{"formula": "RbTlI2", "sg": "R3m", "case": "(11-20) surface, 12.3 Å film", "xc": "r2SCAN meta-GGA", "electron affinity (EA) [eV]": 2.05}
{"formula": "Rb₂KTeH", "sg": "P4/mmm, no. 123", "case": "neutral missing H atom, 40 atoms per supercell", "xc": "GGA-PBEsol", "calculated width of the largest electronic gap close to EF [eV]": 1.660, "calculated electronic gap between occupied and empty levels [eV]": 0.520}
{"formula": "TiNiAl2", "case": "(001) film, about 12 Å thick (on the ordered crystal's own axes)", "xc": "rMS-RPBEl", "WF [eV]": 3.96}
{"formula": "Hf₂Ti₃CN₄ (110)", "sg": "I4mm, no. 107", "case": "4.4 Å thick layer", "xc": "HSEsol", "WF [eV]": 2.95}
{"formula": "WMo₂SSe₅", "sg": "Cm, no. 8", "case": "atomically thin sheet, number of layers: 1", "xc": "HSE06+D3", "remark": "doubtful", "ionization energy [eV]": 5.82}
{"formula": "Fe8Al2Si", "sg": "C2/m", "case": "(100) surface, 15.0 Å film", "xc": "GGA-PBEsol", "magnetic moment [μB/atom]": 1.31}
{"formula": "Hf₂AlB₆", "sg": "P6/mmm, no. 191", "xc": "PET-OMat-S (machine-learned potential)", "ΔEf [eV atom⁻¹]": -0.62}
{"formula": "B19 TiAu (100)", "case": "18.4 Å thick layer", "xc": "r2SCAN meta-GGA", "DOS near EF (about ±0.2 eV) [states/eV per atom]": 0.743, "near-EF spin polarization [%]": 18.01, "largest local spin magnetic moment μ_spin [μ_B]": 1.205}
{"formula": "IrCo2Ni2Al5", "sg": "P4mm", "case": "neutral Ni vacancy (next to 8 Al, 2 Co and 4 Ni), 40-atom cell", "xc": "PBEsol+DMFT", "largest paramagnetic-state d-shell local moment at long times [μ_B]": 0.332, "maximum short-time (τ = 0) d-shell moment [μ_B]": 1.345}
{"formula": "Ca₅Ga", "sg": "P4/mmm, no. 123", "xc": "GGA-PBEsol", "atomic volume [Å³/atom]": 34.6}
{"formula": "ScTe₂", "sg": "Immm, no. 71", "xc": "PET-OMAD-S (machine-learned potential)", "remark": "without LO-TO splitting", "highest-frequency Γ mode without LO–TO splitting [cm^-1]": 234}
{"formula": "Ge₂Si₃C₅", "sg": "Imm2, no. 44", "case": "atomically thin sheet, N = 2 layers", "xc": "DFT-LDA", "remark": "doubtful", "cleavage energy Ecl [J m-2]": 0.32}
{"formula": "ScBr₂I", "sg": "C2/m, no. 12", "case": "atomically thin sheet, number of layers: 1", "xc": "HISS", "electron affinity (EA) [eV]": 3.53}
{"formula": "Ba₃Cu₃Si₂", "sg": "R3̄m, no. 166", "case": "neutral missing Ba atom (18-fold site), 32 atoms per supercell", "xc": "r2SCAN meta-GGA", "average outward relaxation of the first-neighbor shell around the defect [Å]": 0.022, "maximum host-atom displacement Δr_max [Å]": 0.340}
{"formula": "Pd₇Cu₃", "sg": "C2/m, no. 12", "case": "neutral interstitial O, 30 atoms per supercell", "xc": "SOGGA", "DOS near EF (about ±0.4 eV) [states/eV per atom]": 1.076}
{"formula": "Zr₃V₂C₅", "sg": "C2/m, no. 12", "case": "Ge replacing C (next to 3 V and 3 Zr), 1/15 substitution", "xc": "HSE06 hybrid DFT", "DOS near EF (about ±0.4 eV) [states/eV per atom]": 0.183}
{"formula": "CaLa₄Zn₅ (110)", "sg": "P4/mmm, no. 123", "case": "7.8 Å thick layer", "xc": "r2SCAN meta-GGA", "WF [eV]": 3.13}
{"formula": "Zr2FeRuCo8", "sg": "P-4m2", "xc": "r2SCAN meta-GGA", "magnetic moment [μB/atom]": 1.37}
{"formula": "PtAgBi₂O₆", "sg": "R3, no. 146", "case": "neutral interstitial N, 30 atoms per supercell", "xc": "GGA-PBEsol", "maximum host-atom displacement Δr_max [Å]": 0.630}
{"formula": "Ru₂Sn₃Pb", "sg": "Fmm2, no. 42", "xc": "r2SCAN+rVV10", "calculated bandgap [eV]": 0.00}
{"formula": "PuSbTe", "sg": "P4/nmm", "case": "(100) surface, 8.5 Å film", "xc": "GGA-PBEsol", "WF [eV]": 4.12}
{"formula": "BeCd3Te3Se", "sg": "R3m", "xc": "r2SCAN meta-GGA", "hole conductivity effective mass (directional harmonic mean) [mₑ]": 0.372, "arithmetic mean of the Voigt and Reuss shear moduli [GPa]": 18.57, "Young's modulus E in the Hill approximation [GPa]": 49.27, "ΔH_mix relative to BeCd₃Se₄ (P4̄3m) and BeCd₃Te₄ (P4̄3m) [meV per atom]": 12.76, "Poisson's ratio from the Hill-averaged bulk and shear moduli": 0.326, "aggregate compressional wave velocity VP [km s⁻¹]": 3.596}
{"formula": "Zr2Ni2In", "sg": "Cmmm", "case": "(110) surface, 3.8 Å film", "xc": "HSE06 hybrid DFT", "remark": "doubtful", "DOS near EF (about ±0.2 eV) [states/eV per atom]": 0.978}
{"formula": "VRh", "sg": "P2/m, no. 10", "xc": "PET-OMat-S (machine-learned potential)", "ΔEf [eV atom⁻¹]": -0.38}
{"formula": "Y₂TeS (112̄0)", "sg": "P6₃/mmc, no. 194", "case": "4.0 Å thick layer", "xc": "GGA-PBEsol", "DOS near EF (about ±0.2 eV) [states/eV per atom]": 0.793}
{"formula": "LaY₃Ni₄O₁₀", "sg": "Pm, no. 6", "xc": "HSE06 hybrid DFT", "bulk modulus B [GPa]": 161}
{"formula": "YAgSi (010)", "sg": "Pnma, no. 62", "case": "8.3 Å thick layer", "xc": "WC", "WF [eV]": 3.90}
{"formula": "YScPd2", "sg": "P4/mmm", "xc": "PET-MAD-S 1.6 (machine-learned potential)", "atomic volume [Å³/atom]": 19.7}
{"formula": "VMo", "case": "(001) film, about 12 Å thick ({100} on the underlying cubic axes), with Cr for the outermost Mo", "xc": "r2SCAN meta-GGA", "remark": "doubtful", "magnetic moment [μB/atom]": 0.51}
{"formula": "Hf₃N₂O₃", "sg": "Cmc2₁, no. 36", "case": "neutral missing N atom (3-fold site), 32-site supercell, all Δμ = 0 relative to the elemental phases", "xc": "GGA-PBEsol", "defect formation energy [eV]": 4.65}
{"formula": "Li₂BaSiTe₄", "sg": "I4̄2m, no. 121", "case": "Se replacing Te, 1/16 substitution", "xc": "HSE06 hybrid DFT", "calculated width of the largest electronic gap close to EF [eV]": 1.478, "calculated electronic gap between occupied and empty levels [eV]": 1.478}
{"formula": "Rh₂In₉ (001)", "sg": "P2₁/c, no. 14", "case": "4.8 Å thick layer", "xc": "HSE06 hybrid DFT", "remark": "doubtful: it includes the strain energy of another functional's geometry", "surface energy [J m-2]": 0.85}